{"formula": "orthorhombic YCo2Ge2", "sg": "Fmmm, #69", "xc": "HSE06", "calculated band gap [eV]": 0.00}
{"formula": "monoclinic BaSr3Ca2S6", "sg": "Cm, #8", "xc": "HSE06", "calculated band gap [eV]": 3.30}
{"formula": "orthorhombic silicon monosulfide", "sg": "Cmc2_1, #36", "case": "+3% equibiaxial strain in (010), other strain components zero", "xc": "rVV10", "calculated band gap [eV]": 0.00}
{"formula": "monoclinic CdHgS2", "sg": "C2, #5", "case": "+2.4% (010) biaxial strain", "xc": "HSE12", "calculated band gap [eV]": 1.92}
{"formula": "Fe2AgAl3", "sg": "P4/mmm", "xc": "PBEsol", "calculated band gap [eV]": 0.00}
{"formula": "cubic Rb3TeF", "sg": "Pm-3m, #221", "xc": "PBEsol", "calculated band gap [eV]": 2.16}
{"formula": "triclinic Se5S3", "sg": "P1, #1", "xc": "M05-2X", "calculated band gap [eV]": 4.98}
{"formula": "chalcopyrite CuInSe2", "sg": "I-42d", "xc": "PBEsol+D3(BJ)", "calculated band gap [eV]": 0.00, "measured": "band gap 1.02 eV (chalcopyrite, 300 K)"}
{"formula": "orthorhombic ReNi2", "sg": "Cmcm, #63", "xc": "HISS", "calculated band gap [eV]": 0.00}
{"formula": "Ag2AcLaSe4", "sg": "P2/m", "xc": "DSH", "calculated band gap [eV]": 2.88}
{"formula": "Cu2Al2S3Te", "sg": "C2", "case": "+2.25% biaxial strain in the (100) plane", "xc": "LDA+SOC", "calculated band gap [eV]": 1.04}
{"formula": "cubic cadmium oxide", "sg": "Fm-3m, #225", "case": "uniaxial strain ∥ [001]: -2.4%", "xc": "HSE06", "calculated band gap [eV]": 0.82, "measured": "unstrained CdO (Fm-3m): optical gap 2.5 eV (direct)"}
{"formula": "tetragonal ZrHfAg", "sg": "P4/nmm, #129", "xc": "HSE06", "calculated band gap [eV]": 0.00}
{"formula": "trigonal Cr2MoVN4", "sg": "P3m1, #156", "case": "+2.4% (0001) biaxial strain", "xc": "HSEsol+SOC", "calculated band gap [eV]": 0.00}
{"formula": "trigonal Nb5VC6", "sg": "P-3m1, #164", "xc": "HSEsol", "calculated band gap [eV]": 0.00}
{"formula": "AgAlS2", "sg": "P3m1", "case": "-2.4% biaxial strain in the (11-20) plane", "xc": "HSE06", "calculated band gap [eV]": 2.68, "measured": "unstrained AgAlS2 (chalcopyrite, I-42d): band gap 3.13 eV"}
{"formula": "orthorhombic BaAsF", "sg": "Cmcm, #63", "case": "+2% (001) biaxial strain", "xc": "LDA", "calculated band gap [eV]": 0.00}
{"formula": "orthorhombic Cd4Bi6O13", "sg": "Amm2, #38", "case": "at the lattice parameters of Ca4Bi6O13", "xc": "LDA", "calculated band gap [eV]": 1.87}
{"formula": "BaBe2As2", "sg": "I4/mmm", "xc": "HSE06", "calculated band gap [eV]": 0.75}
{"formula": "monoclinic Ca6STeSe4", "sg": "C2/m, #12", "xc": "HSEsol", "calculated band gap [eV]": 2.73}
{"formula": "GaAlN2", "sg": "Pmc21", "case": "-3% biaxial strain in the (001) plane, other dimensions held", "xc": "HLE17", "calculated band gap [eV]": 3.91}
{"formula": "In3Sc2Au2Zn", "sg": "P-4m2", "case": "on the lattice of Mg3Sc2Au2Zn", "xc": "r2SCAN+SOC", "calculated band gap [eV]": 0.00}
{"formula": "tetragonal LaAl2Sb", "sg": "P4/mmm, #123", "case": "at the lattice parameters of LaSn2Sb", "xc": "HSE06", "calculated band gap [eV]": 0.00}
{"formula": "cubic CaZn3O4", "sg": "P-43m, #215", "xc": "r2SCANh", "calculated band gap [eV]": 2.80}
{"formula": "orthorhombic AtCl3", "sg": "Cmc2_1, #36", "case": "sheared by +5.4% between the [100] and [001] axes", "xc": "r2SCAN+D3(BJ)", "calculated band gap [eV]": 1.57}
{"formula": "orthorhombic Sr2Cu2Al", "sg": "Immm, #71", "xc": "optB86b-vdW", "calculated band gap [eV]": 0.00}
{"formula": "Cd6Te5Se", "sg": "Cm", "xc": "evGW0@r2SCAN", "calculated band gap [eV]": 1.44}
{"formula": "orthorhombic Nb6MoRh", "sg": "Cmmm, #65", "xc": "HISS", "calculated band gap [eV]": 0.00}
{"formula": "trigonal SrRuTeO6", "sg": "P312, #149", "case": "at 5 GPa", "xc": "HSE06", "calculated band gap [eV]": 1.87}
{"formula": "chalcopyrite zinc silicon phosphide", "sg": "I-42d, #122", "xc": "HSE06", "calculated band gap [eV]": 2.03, "measured": "band gap 2.05 eV (chalcopyrite, single crystal, 298 K, approximate value)"}
{"formula": "monoclinic PbCd2SeTe2", "sg": "Cm, #8", "case": "uniaxial strain ∥ [010]: +1.5%", "xc": "HSE06", "calculated band gap [eV]": 1.76}
{"formula": "monoclinic BaSrScNbO6", "sg": "Cm, #8", "case": "+1% (001) biaxial strain", "xc": "RS-DDH", "calculated band gap [eV]": 4.78}